Calculated properties

* protolysis transition state (ScBr₃ + CH₃C(O)OH → Sc(CH₃C(O)O)Br₂ + HBr, gas phase), singlet pathway: ωB97X-D3(BJ) Sc-Br distance (breaking bond) 2.69 Å, Sc-Br Mayer bond order (breaking bond) 0.51, H-O distance (breaking bond) 1.44 Å, H-O Mayer bond order (breaking bond) 0.17, Sc-O distance (forming bond) 2.08 Å, Sc-O Mayer bond order (forming bond) 0.88